Computed values

Task: estimate the HSE06@PBE result for monoclinic Ag$_2$CO$_3$ (space group C2/m) (fixed Na$_2$CO$_3$ cell).
Answer: calculated E$_g$ 2.20 eV
Experimentally, unstrained Ag2CO3 (monoclinic, P21/m) has a band gap of 2.5 eV.

Task: estimate the GW (G0W0 from PBEsol) result for orthorhombic ordered Ge$_{0.5}$Si$_{0.5}$O$_2$ (space group Cmmm).
Answer: calculated E$_g$ 5.57 eV

Task: estimate the HSE06 hybrid DFT result for rhombohedral AlCuC$_2$O$_6$ (space group R-3).
Answer: calculated E$_g$ 3.42 eV

Q: What does HSE06 hybrid DFT give for Sr2ZrTiO6 (space group P4/mmm) (on the lattice of Ba2ZrTiO6)?
A: The calculated E$_g$ is 3.05 eV.

Task: estimate the DFT (PBEsol) result for monoclinic Ga$_2$AlBN$_4$ (space group Cm) (under 5 GPa).
Answer: calculated E$_g$ 2.93 eV

Task: estimate the HSE06 hybrid DFT result for cubic SnS$_2$ (space group Fd-3m).
Answer: calculated E$_g$ 1.89 eV
When SnS2 (hexagonal, P-3m1) is measured, the band gap is 2.22 eV (300 K).

Task: estimate the HSE06 hybrid DFT result for tetragonal ordered TiPtSi$_{0.5}$Ge$_{0.5}$ (space group P-4m2) (-1.2% strain applied along the [100] axis).
Answer: calculated E$_g$ 1.61 eV

Q: What does r2SCAN+rVV10 give for EuFe2PAs (space group I4mm) (-2.4% uniaxial strain along [100], other dimensions held)?
A: The calculated E$_g$ is 0.00 eV.